formula  symmetry  system  theory  remark  ΔE_f [eV]
AlIn7Ba2  No. 115  In_{Al} (q = 0) defect, 40-atom cell, from the pure elements  r2SCAN+D3(BJ)  -  -0.48
ZrPdSn  P63/mmc  neutral Sn vacancy, 36-atom cell, from the pure elements  BEEF-vdW  doubtful: it includes the strain energy of another functional's geometry  1.98
RuLaK2O6  No. 225  V_{O} (q = 0) defect, 30-atom cell, from the pure elements  optB86b-vdW  doubtful: it includes the strain energy of another functional's geometry  1.32
Nb2Zr3Ge3  No. 193  V_{Nb} (q = 0) defect, 32-atom cell, from the pure elements  r2SCAN  -  2.10
InAlAsSb  Cm  neutral Sb vacancy (site 4 of 4), 32-atom cell, from the pure elements  HSE06  doubtful: it includes the strain energy of another functional's geometry  2.60
YSc3In2N6  P-3m1  neutral N vacancy (next to 3 In and 3 Y), 36-atom cell, from the pure elements  r2SCAN+rVV10  -  3.19
Bi3SbS3Te3  No. 8  V_{S} (q = 0) defect (next to 3 Sb), 30-atom cell, from the pure elements  LDA  doubtful: it includes the strain energy of another functional's geometry  1.68
Ta3NbC  P-1  neutral Ta vacancy (site 2 of 3), 30-atom cell, from the pure elements  HSE06  doubtful: it includes the strain energy of another functional's geometry  4.72
Ta2Nb5  C2/m  neutral Nb-on-Ta antisite, 28-atom cell, Nb-rich  r2SCAN+SOC  doubtful: it includes the strain energy of another functional's geometry  -0.01
MnKSbI6  No. 149  Sb_{I} (q = 0) defect, 27-atom cell, from the pure elements  LDA  doubtful: it includes the strain energy of another functional's geometry  3.02
Mo2NbTaC2  No. 156  V_{Mo} (q = 0) defect (site 2 of 2), 24-atom cell, from the pure elements  PBEsol  -  4.34
HgK2Cs2As2  No. 166  V_{Hg} (q = 0) defect, 28-atom cell, from the pure elements  PET-OMat-S+D3(BJ) (machine-learned potential)  -  1.38
Cd2Mg2S3Se  No. 65  V_{Cd} (q = 0) defect, 32-atom cell, from the pure elements  SevenNet-0 (machine-learned potential)  -  1.92
AgAl  P21/m  neutral O interstitial, 32-atom cell, Ag-rich  r2SCAN+rVV10  doubtful: it includes the strain energy of another functional's geometry  -3.32
Ta6WMo  I4/mmm  neutral Mo vacancy, 32-atom cell, from the pure elements  r2SCAN  -  3.25
Al3Pd4Y  No. 166  Pd_{Y} (q = 0) defect, 32-atom cell, from the pure elements  SevenNet-0 (machine-learned potential)  -  1.80
Cd3S2Te  No. 156  V_{Cd} (q = 0) defect (next to 4 S), 24-atom cell, from the pure elements  HSE06  doubtful: it includes the strain energy of another functional's geometry  4.10
CaKBr3  No. 148  V_{Ca} (q = 0) defect, 30-atom cell, from the pure elements  PBEsol  -  8.56
Rb2KAu3Bi2  R-3m  neutral Rb-on-K antisite, 32-atom cell, from the pure elements  PBEsol  -  -0.10
SnGe  No. 4  V_{Sn} (q = 0) defect (site 2 of 3), 24-atom cell, Sn-rich  MS-B86bl  doubtful: it includes the strain energy of another functional's geometry  1.56
Ba2Sr7  P-31m  neutral Sr-on-Ba antisite, 27-atom cell, Ba-rich  PBEsol+D3  doubtful: it includes the strain energy of another functional's geometry  -0.22
SnVS3Te  No. 156  Vac_{Sn} (q = 0) defect, 24-atom cell, from the pure elements  PET-OMat-S (machine-learned potential)  doubtful: it includes the strain energy of another functional's geometry  5.00
Mg3La4Zn  P4/mmm  neutral La vacancy (8-fold site), 32-atom cell, from the pure elements  r2SCAN  -  1.79
CoFe5Ge6  No. 10  Fe_{Ge} (q = 0) defect (next to 6 Fe), 24-atom cell, from the pure elements  PBEsol  -  1.29
Ru5WSc4  No. 123  Sc_{W} (q = 0) defect, 40-atom cell, from the pure elements  r2SCAN-L  doubtful: it includes the strain energy of another functional's geometry  -1.75
AgPdV2S4  No. 164  neutral antisite vanadium on the Ag sublattice, 32-atom cell, from the pure elements  PET-OMat-S (machine-learned potential)  -  1.20
Sr3SbBr3  No. 221  V_{Sr} (q = 0) defect, 28-atom cell, from the pure elements  vdW-DF-cx  -  4.80
Sn2Zn2NaK3  No. 6  Zn_{Na} (q = 0) defect, 32-atom cell, from the pure elements  SevenNet-0 (machine-learned potential)  -  0.46
SnGa4In3Ba2  No. 115  In_{Ga} (q = 0) defect (site 3 of 3), 30-atom cell, from the pure elements  PBEsol  -  0.16
GaAlPSb  P2/m  neutral Ga vacancy, 32-atom cell, from the pure elements  r2SCAN  -  1.16
Rh7Mo  No. 225  C_{i} (q = 0) defect, 32-atom cell, Rh-rich  PET-OMAD-S (machine-learned potential)  -  1.21
Ga3FeLa3Ge2  No. 157  La_{i} (q = 0) defect, 27-atom cell, from the pure elements  PET-OMat-S (machine-learned potential)  -  2.20